surface oxygen on a monolayer Pd film on Au(111) after 300 × 10⁻⁶ Torr·s of O2 at 600 K
functional: kinetic Monte Carlo on r2SCAN (VASP)
oxygen coverage θO: 0.24 ML

O/Ru(0001) (10 L O2 at 450 K)
functional: kinetic Monte Carlo on PET-MAD (a learned potential)
oxygen coverage θO: 0.70 ML

O/Zr(0001) (3 L O2 at 300 K)
functional: kinetic Monte Carlo on BEEF-vdW (Quantum ESPRESSO)
oxygen coverage θO: 0.57 ML

O/Mo(110) (3 L O2 at 350 K)
functional: kinetic Monte Carlo on r2SCAN (our DFT code)
oxygen coverage θO: 0.092 ML

surface oxygen on a monolayer Pt film on Ru(0001) after 1 × 10⁻⁶ Torr·s of O2 at 450 K
functional: kinetic Monte Carlo on PET-MAD (a learned potential)
oxygen coverage θO: 0.27 ML

oxygen on a monolayer of Pt on Ir(111), after 1000 L of O2 at 400 K
functional: kinetic Monte Carlo on PET-MAD (a learned potential)
oxygen coverage θO: 0.47 ML

O/W(110) (1000 L O2 at 350 K)
functional: kinetic Monte Carlo on PET-MAD (a learned potential)
oxygen coverage θO: 0.75 ML

O/Co(0001) (10 L O2 at 300 K)
functional: kinetic Monte Carlo on r2SCAN (our DFT code)
oxygen coverage θO: 0.26 ML

O/Nb(110) (300 L O2 at 600 K)
functional: kinetic Monte Carlo on r2SCAN (VASP)
oxygen coverage θO: 0.99 ML

O/Rh(111) (30 L O2 at 600 K)
functional: kinetic Monte Carlo on r2SCAN (VASP, hop ceiling: 10)
oxygen coverage θO: 0.41 ML

oxygen on Re(0001), after 1000 L of O2 at 450 K
functional: kinetic Monte Carlo on the mean of r2SCAN and BEEF-vdW
remark: a saddle wasn't confirmed
oxygen coverage θO: 0.74 ML

O/V(110) (300 L O2 at 250 K)
functional: kinetic Monte Carlo on the mean of r2SCAN and BEEF-vdW
remark: a bulk oxide is more stable
oxygen coverage θO: 1 ML